NpAs (Fm-3m), (100) surface | RPBE | DFT (RPBE) adsorption energy for H* 0.85 eV | adsorption energy of CO calculated with the RPBE functional -0.85 eV | ΔE_H* − ΔE_CO* from RPBE 1.70 eV
Ti2Mo5S13 (P63/m), (0001) surface | RPBE | DFT (RPBE) adsorption energy for H* -0.25 eV | DFT (RPBE) adsorption energy for S* -1.24 eV | difference in energy of adsorption (H minus S) at the GGA-RPBE level 1.00 eV
Pd2CuAg5 (I4mm), (114) facet | RPBE | DFT (RPBE) adsorption energy for H* -0.10 eV
HfNbC2 (P4/mmm), (110) facet | RPBE | DFT (RPBE) adsorption energy for H* 0.12 eV | DFT (RPBE) adsorption energy for N* 0.36 eV | difference in energy of adsorption (H minus N) at the GGA-RPBE level -0.23 eV
NdPt3B (P4mm), (111) facet | RPBE | DFT (RPBE) adsorption energy for H* -0.43 eV | adsorption energy of CH3 calculated with the RPBE functional 0.73 eV | ΔE_H* − ΔE_CH3* from RPBE -1.16 eV
ScIr4In4 (R-3m), (0001) facet | RPBE | DFT (RPBE) adsorption energy for H* -0.45 eV | adsorption energy of CH3 calculated with the RPBE functional 1.06 eV | ΔE_H* − ΔE_CH3* from RPBE -1.51 eV
NiCu3Zn (Cmmm), (151) facet | RPBE (remark: relaxed again to a volume 8% larger than its try's) | DFT (RPBE) adsorption energy for H* -0.40 eV | adsorption energy of CH3 calculated with the RPBE functional 0.95 eV | ΔE_H* − ΔE_CH3* from RPBE -1.35 eV
Ni4SiP (Pmn2_1), (120) facet | RPBE | DFT (RPBE) adsorption energy for H* -0.35 eV
Pd2Bi (I4/mmm), (110) facet | RPBE | DFT (RPBE) adsorption energy for H* 0.06 eV | adsorption energy of CO calculated with the RPBE functional -0.66 eV | ΔE_H* − ΔE_CO* from RPBE 0.72 eV
Ni2B (dinickel boride) (I4/mcm), (211) facet | RPBE | DFT (RPBE) adsorption energy for H* -0.41 eV | adsorption energy of CH3 calculated with the RPBE functional 0.59 eV | ΔE_H* − ΔE_CH3* from RPBE -1.01 eV
MgNi2In2Sn (R3m), (0001) facet | RPBE | DFT (RPBE) adsorption energy for H* -0.08 eV | adsorption energy of CO calculated with the RPBE functional -1.14 eV | ΔE_H* − ΔE_CO* from RPBE 1.05 eV
FeCoP4 (P2/m), (110) facet | RPBE | DFT (RPBE) adsorption energy for H* -0.33 eV
PdAl (P2_13), (100) facet | RPBE | DFT (RPBE) adsorption energy for H* 0.12 eV | adsorption energy of CO calculated with the RPBE functional -0.76 eV | ΔE_H* − ΔE_CO* from RPBE 0.87 eV
LaPtGa (P-62m), (11-21) surface | RPBE | DFT (RPBE) adsorption energy for H* -0.27 eV
Fe5Sb4 (Imm2), (011) facet | RPBE | DFT (RPBE) adsorption energy for H* -0.37 eV | adsorption energy of CO calculated with the RPBE functional -1.47 eV | ΔE_H* − ΔE_CO* from RPBE 1.10 eV
AcPd2Zn2 (I4/mmm), (103) facet | RPBE | DFT (RPBE) adsorption energy for H* -0.27 eV | adsorption energy of CO calculated with the RPBE functional -0.78 eV | ΔE_H* − ΔE_CO* from RPBE 0.51 eV
EuRh2As2 (I4/mmm), (001) facet | RPBE | DFT (RPBE) adsorption energy for H* -0.22 eV
Ba2PdPt2 (Cmce), (010) facet | RPBE | DFT (RPBE) adsorption energy for H* -0.26 eV | DFT (RPBE) adsorption energy for N* 1.11 eV | difference in energy of adsorption (H minus N) at the GGA-RPBE level -1.36 eV
ZrPt5P (P4/mmm), (001) facet | RPBE | DFT (RPBE) adsorption energy for H* -0.13 eV
TiPd2 (I4/mmm), (001) surface | RPBE | DFT (RPBE) adsorption energy for H* -0.16 eV | adsorption energy of CO calculated with the RPBE functional -0.86 eV | ΔE_H* − ΔE_CO* from RPBE 0.70 eV
ScNi2Ge2Si (I4/mmm), (001) facet | RPBE | DFT (RPBE) adsorption energy for H* -0.08 eV
Cu6ZnGa (Fm-3m), (111) facet | RPBE | DFT (RPBE) adsorption energy for H* -0.12 eV | adsorption energy of CH3 calculated with the RPBE functional 1.35 eV | ΔE_H* − ΔE_CH3* from RPBE -1.47 eV
USn3 (Pm-3m), (111) facet | RPBE | DFT (RPBE) adsorption energy for H* 0.46 eV | adsorption energy of CO calculated with the RPBE functional -0.80 eV | ΔE_H* − ΔE_CO* from RPBE 1.26 eV
Rh3Te (I4/mmm), (001) facet | RPBE | DFT (RPBE) adsorption energy for H* 0.20 eV | adsorption energy of CO calculated with the RPBE functional -0.01 eV | ΔE_H* − ΔE_CO* from RPBE 0.22 eV